First-principles data

formula; system; functional; remark; change in s-orbital occupation in the atomic sphere relative to the same atom in the defect-free structure
a-InGaZnO₄ at a low density of 4.75 g/cm³; "In atom (with a share of the trapped electrons; neighbours O at 2.21, 2.31 and 2.37 Å; nearest metal In at 3.52 Å; 2.91 Å from the defect) at interstitial H (charge -1; as a hydroxyl; nearest metals Ga at 2.4 Å, Zn at 2.7 Å, In at 2.7 Å, In at 2.9 Å and Ga at 2.9 Å)"; DFT (r2SCAN); "a learned potential made the glass; it may ionize in a larger cell; metals trap two of the electrons, and in HSE06 such forms are almost never as stable as charge +1"; 0.31